First-principles data

a-InGaZnO$_4$ obtained at a quenching rate of 3 K ps⁻¹, Ga atom (neighbours O at 1.90, 1.91, 1.94, 1.97 and 1.99 Å; nearest metal Ga at 2.81 Å), defect-free, quenched sample 8
functional: LAK ΔSCF on r2SCAN geometries
remark: not checked against measurements; a learned potential made the glass
core-level Ga 2p binding-energy shift (relative to its element's mean in the defect-free film): -0.11 eV

amorphous form of Ga$_2$O$_3$, Ga atom (neighbours O at 1.86, 1.88, 2.05 and 2.15 Å; H at 1.64 Å; nearest metal Ga at 3.07 Å; 1.64 Å from the defect) at an O vacancy holding one H (charge +1; as H on metal; the missing O was bonded to 3 Ga; nearest metals Ga at 1.8 Å, Ga at 1.8 Å, Ga at 2.6 Å, Ga at 3.1 Å and Ga at 3.4 Å)
functional: HSE06 ΔSCF on r2SCAN geometries
remark: not checked against measurements; a learned potential made the glass; without the cell's charged background, about 0.2 eV higher per unit of positive charge
core-level Ga 2p binding-energy shift (relative to its element's mean in the defect-free film): 0.63 eV